Simulation summary

## monoclinic As2Se3, Bi-for-Se substitution (BiSe), 4e Wyckoff site, 2 As neighbours, mean distance 2.45 Å
r2SCAN+rVV10 results
Bi–As nearest-neighbour bond length for charge 0: 2.79 Å
magnitude of the Bi displacement from its lattice site for defect charge 0: 0.44 Å
Bi–As nearest-neighbour bond length for charge -1: 2.77 Å
magnitude of the Bi displacement from its lattice site for defect charge -1: 0.46 Å